Calculated properties

compound; case; functional; remark; result
H/Si0.5Ge0.5(100)-(2×1) with two H per dimer, one on each atom; "Ge atom (in Cl3Ge; bonded to 3 Cl, and to Ge of the surface) of reacted GeCl4 (split into Cl3Ge (on Ge) and Cl (on Si)), coverage 0.82 per nm²"; r2SCAN+rVV10; "one random arrangement of the alloy; other products may be lower"; "smallest bond length d(Ge–Cl) 2.15 Å; d_max(Ge–Cl) 2.16 Å; Ge–Ge bond distance to the substrate surface 2.45 Å; height z (z = 0 at the top heavy atom of the adsorbate-free surface) 2.4 Å"
clean CoSi2(111) with the surface stacking sequence Si/Co/Si; "Ge atom (in Cl3Ge; bonded to 3 Cl, and to Co of the surface) of reacted GeCl4 (split into Cl3Ge (on Co and Si) and Cl (on Co and Si)), coverage 0.91 per nm²"; r2SCAN+rVV10; other products may be lower; "smallest bond length d(Ge–Cl) 2.16 Å; d_max(Ge–Cl) 2.61 Å; adsorbate–surface Ge–Co bond length 2.24 Å; height z (z = 0 at the top heavy atom of the adsorbate-free surface) 1.9 Å"